Simulation summary

Se for Si in the film (site 1, with 3 Ge and 1 Si as neighbours) at a contact of amorphous Ti0.50(Si,Ge)0.50 on Si0.5Ge0.5, wide sample 6 / r²SCAN (VASP, unrelaxed) / segregation energy ΔE_seg vs. bulk: -1.76 eV / change in electron Schottky barrier height: -0.292 eV
oxygen on Mo_ML/Pd/Pt(111) / the mean of r²SCAN and BEEF-vdW / O adsorption energy at 1/4 ML coverage: -4.16 eV / differential O chemisorption energy (1/4 → 1/2 ML): -4.12 eV / ΔE for exchanging the top two layers in the presence of oxygen: 0.64 eV per atom
Ru(10-11) GB with C_i at site 1 and C_i at site 3 / r2SCAN / GB segregation energy E_seg per defect: -0.45 eV / grain boundary energy: -0.53 J/m2 / grain boundary excess volume: 1.04 Å / area-specific resistance (ASR): 0.979 fΩ m²
Σ11(113) Co GB in a 2-fold simulation cell with solute C inserted into interstitial void 1 / r2SCAN / GB segregation energy E_seg per defect: -0.9 eV / grain boundary energy: -0.15 J/m2 / grain boundary excess volume: 0.161 Å
oxygen on Pt_ML/Au/Pd(111) / the mean of r²SCAN and BEEF-vdW (remark: a layer is far from its own lattice) / O adsorption energy at 1/4 ML coverage: -1.02 eV / perpendicular O vibrational frequency at 1/4 ML: 473 cm-1 / ΔE for exchanging the top two layers in the presence of oxygen: 0.38 eV per atom
Si-site Ga at the junction of amorphous Ti0.50Si0.50 with Si (wide sample no. 3, plane 2, site no. 6, local environment: 2 Ti, 4 Si) / r²SCAN (VASP, relaxed) / segregation energy ΔE_seg vs. bulk: -1.00 eV / change in electron Schottky barrier height: 0.057 eV / V_doped − V_undoped: 5.39 Å3
sulfur replacing silicon at site 1 (surrounded by 1 Ge and 3 Si) in atomic layer 4 of sample 4 of an amorphous Ti0.33(Si,Ge)0.67 contact on Si0.5Ge0.5 / r²SCAN (VASP, relaxed) / segregation energy ΔE_seg vs. bulk: -0.34 eV / change in electron Schottky barrier height: -0.462 eV / V_doped − V_undoped: 6.11 Å3
F hopping along Si³⁺-O-Si³⁺ at a Si(110)/SiO2 interface, model C (across 7: Si-O-Si 134°) with charge -1 / PET-MAD (a learned potential) / migration barrier: 0.55 eV
O migration along Si⁰–Si²⁺–O at the Si(001)/SiO2 interface (model A, entry 12, Si–Si distance 2.33 Å, Si–O–Si angle 138°) / HSE06 (CP2K, on relaxed structures) / E_form vs. the atom in crystalline Si: -0.44 eV
As-for-Si substitution at plane 2, site 4 (4-fold coordinated by Si) in a-Pt0.50Si0.50-on-Si contact sample 2 / HSE06 + spin-orbit coupling / segregation energy ΔE_seg vs. bulk: -1.08 eV / change in electron Schottky barrier height: -0.407 eV
P for Si in plane 3 (site 1, with 4 Si as neighbours) at a contact of amorphous Ti0.33Si0.67 on Si, sample 4 / HSE06 + spin-orbit coupling / segregation energy ΔE_seg vs. bulk: -0.83 eV / change in electron Schottky barrier height: -0.805 eV
O_ads on Pd(111) covered with one monolayer of Ir (strain = -3%) / BEEF-vdW (Quantum ESPRESSO, free layers: 3, k points: 12, layers: 6) / O adsorption energy at 1/4 ML coverage: -1.95 eV / differential O chemisorption energy (1/4 → 1/2 ML): -1.46 eV